compound, symmetry, system, method, remark, result
monoclinic Ag4ScY, "C2/m, No. 12", -, HSE, -, density of states within about 0.2 eV of the Fermi energy 0.331 states/eV per atom; shear modulus (VRH average) 37.62 GPa; Hill-averaged Young's modulus 97.86 GPa; Poisson's ratio (Hill) 0.301; polycrystalline P-wave velocity 4.130 km/s; transverse acoustic velocity vT in polycrystalline form 2.205 km/s
InGeTe2, R-3m, -, r2SCAN+SOC, -, density of states within about 0.2 eV of the Fermi energy 0.386 states/eV per atom; Fermi-surface average of vF 7.606 10⁵ m/s
L12 TiPd3, Pm-3m, +3% uniaxial strain along [111], OFR2, "doubtful: the average over energy may be far from the value at the Fermi level itself, and can even change the other way", density of states within about 0.2 eV of the Fermi energy 0.520 states/eV per atom; Fermi-surface average of vF 2.181 10⁵ m/s
orthorhombic Cd3Pt, "Pmmm, No. 47", at the lattice parameters of PtAu3, TPSS, -, density of states within about 0.2 eV of the Fermi energy 0.278 states/eV per atom; Fermi-surface average of vF 10.61 10⁵ m/s
PtCoO2, R-3m, -, WC, "doubtful: the average over energy may be far from the value at the Fermi level itself, and can even change the other way", density of states within about 0.2 eV of the Fermi energy 0.177 states/eV per atom
tetragonal Ta2Ti, "I4/mmm, No. 139", -, HSE, doubtful: it relaxed to a cell whose proportions differ from the given one's by over 8%, density of states within about 0.2 eV of the Fermi energy 1.349 states/eV per atom; Fermi-surface average of vF 3.846 10⁵ m/s
orthorhombic Pt3S, "Cmcm, No. 63", -, WC, -, density of states within about 0.2 eV of the Fermi energy 0.644 states/eV per atom
YFe2Ga2C, P4/mmm, -, rMS-RPBEl, -, density of states within about 0.2 eV of the Fermi energy 0.508 states/eV per atom